## AgAlTe2 (space group I-42d), Ag migration by the vacancy mechanism, charge: 1, path: the easiest
r²SCAN+rVV10 on a learned potential's paths results
migration barrier: 0.50 eV

## monoclinic strontium aluminate, interstitial Sr diffusion, ion charge: 2, path: the easiest
r²SCAN on a learned potential's paths results
migration barrier: 1.27 eV

## zincblende zinc sulfide, interstitial Cu diffusion, q=+1
RPA+ on r²SCAN's orbitals results
remark: this method missed its lab check
migration barrier (in all three dimensions): 0.46 eV

## diamond-cubic silicon, interstitial Ti diffusion, q=+1, unpaired electrons: 3
DFT (r2SCAN) results
migration barrier (in all three dimensions): 1.96 eV

## bixbyite yttrium oxide, interstitial N diffusion, q=-3
CCSD(T) embedded in RPA+ results
remark: In r2SCAN a form with the displaced host atom further from the guest, or the host further rearranged, lies up to 0.3 eV below the lowest compact form; this method missed its lab check
migration barrier (in all three dimensions): 2.17 eV

## rhombohedral lanthanum aluminate, interstitial Cl diffusion, q=-1
hybrid DFT (HSE06) results
remark: The lowest form's or the saddle's largest moves, in the smaller cell and then in HSE06, add up to over 0.8 Å, so HSE06's value is less sure
migration barrier (in all three dimensions): 0.99 eV

## rocksalt magnesium oxide, interstitial He diffusion, q=0
RPA+ on r²SCAN's orbitals results
remark: this method missed its lab check
migration barrier (in all three dimensions): 0.75 eV

## 4H-silicon carbide, Si-vacancy-assisted migration of Si-site Bi, q=+1, unpaired electrons: 2
RPA+ on r²SCAN's orbitals results
remark: The program warned of lost_moment; this method missed its lab check
migration barrier (within the (0 0 1) plane): 6.94 eV

## zincblende gallium arsenide, interstitial Ni diffusion, q=0
DFT (r2SCAN) results
migration barrier (in all three dimensions): 0.46 eV

## monoclinic zirconia, interstitial Zn diffusion, q=0
DFT (r2SCAN) results
migration barrier (at least along [0 1 0]): 2.67 eV
upper bound on the migration barrier (in all three dimensions): 2.82 eV

## zincblende boron arsenide, interstitial Ta diffusion, q=+1
hybrid DFT (HSE06) results
remark: this method missed its lab check
migration barrier (in all three dimensions): 3.18 eV

## wurtzite aluminum nitride, interstitial Cr diffusion, q=+3, unpaired electrons: 3
DFT (r2SCAN) results
migration barrier (within the (0 0 1) plane): 2.41 eV
upper bound on the migration barrier (in all three dimensions): 2.64 eV

## β-gallium oxide, O-vacancy-assisted migration of O-site F, q=+3
DFT (r2SCAN) results
remark: The guest and the vacancy have formal charges of one sign, so they may repel, and be kept together only by the definition
migration barrier (along [0 1 0]): 1.29 eV
top of the highest hop in which the guest moves: 1.29 eV
upper bound on the migration barrier (within the (1 0 0) plane): 1.76 eV
upper bound on the migration barrier (in all three dimensions): 3.16 eV

## wurtzite zinc oxide, O-vacancy-assisted migration of O-site S, q=+2
RPA+ on r²SCAN's orbitals results
remark: this method missed its lab check
migration barrier (within the (0 0 1) plane): 1.61 eV

## zincblende zinc selenide, interstitial Pt diffusion, q=0
hybrid DFT (HSE06) results
remark: this method missed its lab check
migration barrier (in all three dimensions): 0.63 eV

## wurtzite gallium nitride, interstitial Hf diffusion, q=+2
hybrid DFT (HSE06) results
remark: In r2SCAN a form with the displaced host atom further from the guest, or the host further rearranged, lies up to 0.1 eV below the lowest compact form
migration barrier (within the (0 0 1) plane): 1.96 eV

## garnet YAG, interstitial C diffusion, q=-2
CCSD(T) embedded in RPA+ results
remark: this method missed its lab check
migration barrier (in all three dimensions): 1.46 eV

## orthorhombic yttrium fluoride, interstitial Cu diffusion, q=+1
DFT (r2SCAN) results
migration barrier (along [0 1 0]): 0.71 eV
upper bound on the migration barrier (in all three dimensions): 1.03 eV

## zircon-type hafnium silicate, interstitial Fe diffusion, q=+3, unpaired electrons: 5
RPA+ on HSE06's orbitals results
remark: this method missed its lab check
migration barrier (along [0 0 1]): 0.43 eV

## GeO2 (space group P42/mnm), F migration by the interstitial mechanism, rutile, charge +1
DFT (r2SCAN) results
migration barrier (along [1 -1 0]): 1.63 eV
upper bound on the migration barrier (in all three dimensions): 1.85 eV

## GaP (space group F-43m), B migration by the interstitial mechanism, zinc-blende, charge +1
hybrid DFT (HSE06) results
migration barrier (in all three dimensions): 0.91 eV

## InGaAs2, Br migration by the interstitial mechanism, ordered zinc-blende, charge -1
DFT (r2SCAN) results
remark: not checked against measurements
migration barrier (within the (0 0 1) plane): 0.98 eV

## hexagonal boron nitride, interstitial Ca diffusion, q=+2
hybrid DFT (HSE06) results
migration barrier (within the (0 0 1) plane): 0.45 eV

## MoZn3N4 (space group Pmn2_1, no. 31), Zn diffusion via vacancies, ion charge: 2, path: the easiest
r²SCAN on a learned potential's paths results
migration barrier: 1.22 eV

## rhombohedral lithium tantalate, interstitial P diffusion, q=+3
DFT (r2SCAN) results
migration barrier (within the (0 0 1) plane): 3.62 eV
upper bound on the migration barrier (in all three dimensions): 3.93 eV

## zincblende aluminum arsenide, Al-vacancy-assisted migration of Al-site Si, q=-2
RPA+ on r²SCAN's orbitals results
remark: r2SCAN's gap at that k-point is only 0.24 eV in one structure, and the RPA is unsure at small gaps; this method missed its lab check
migration barrier (in all three dimensions): 2.41 eV

## zincblende indium phosphide, interstitial Au diffusion, q=+1
hybrid DFT (HSE06) results
migration barrier (in all three dimensions): 0.65 eV

## anatase titanium dioxide, interstitial K diffusion, q=+1
hybrid DFT (HSE06) results
migration barrier (in all three dimensions): 0.71 eV

## ZnTe (space group F-43m), Sb migration by the interstitial mechanism, zinc-blende, charge -1
DFT (r2SCAN) results
remark: The final single points moved r2SCAN's barrier by +0.14 eV, so it depends on the k-points, or on which electronic state a run finds
migration barrier (in all three dimensions): 0.55 eV

## pyrochlore lutetium stannate, Lu diffusion via vacancies, ion charge: 3, path: the easiest
r²SCAN on a learned potential's paths results
migration barrier: 2.61 eV

## rocksalt strontium sulfide, Sr diffusion via vacancies, q=-2
DFT (r2SCAN) results
remark: not checked against measurements
migration barrier (one hop, over the shortest distance, 4.27 Å): 1.91 eV

## α-quartz silica, interstitial Cr diffusion, q=+2, unpaired electrons: 4
RPA+ on r²SCAN's orbitals results
remark: this method missed its lab check
migration barrier (along [0 0 1]): 0.44 eV